Computed values

In experiments on Na2Cu(CO3)2·3H2O (P21/c), the density is 2.27 g/cm³ (chalconatronite). At the r2SCAN+rVV10 level, chalconatronite (Na2Cu(CO3)2·3H2O) shows a shear modulus of 13.9 GPa, a Young's modulus (Y) of 37.1 GPa, a Poisson's ratio σ of 0.34, a crystallographic density Dx of 2.41 g/cm^3, a bulk modulus B of 37.6 GPa and a universal anisotropy index A^U of 0.90.
According to DFT-r2SCAN, cubic InPtTa6 (Pm-3, cubic) has a shear modulus of 87.8 GPa, a Young's modulus (Y) of 231 GPa, a Poisson's ratio σ of 0.32, a crystallographic density Dx of 16.2 g/cm^3, a bulk modulus B of 209 GPa and a universal anisotropy index A^U of 0.53.
At the DFT-r2SCAN level, monoclinic TaYCa2O6 (P2_1/c, monoclinic) shows a shear modulus of 83.3 GPa, a Young's modulus (Y) of 212 GPa, a Poisson's ratio σ of 0.27, a crystallographic density Dx of 5.67 g/cm^3, a bulk modulus B of 153 GPa and a universal anisotropy index A^U of 0.16.
At the DFT-r2SCAN level, orthorhombic Zn5AuAg6 (Immm, orthorhombic) shows a shear modulus of 24.3 GPa, a Young's modulus (Y) of 68.0 GPa, a Poisson's ratio σ of 0.40, a crystallographic density Dx of 10.2 g/cm^3, a bulk modulus B of 110 GPa and a universal anisotropy index A^U of 8.0.